Computed values

Task: estimate the AM05 result for PdZn5(010) surface (Cmmm) (5.8 Å film) (remark: doubtful: it includes the strain energy of another functional's geometry).
Answer: surface energy σ 1.84 J/m^2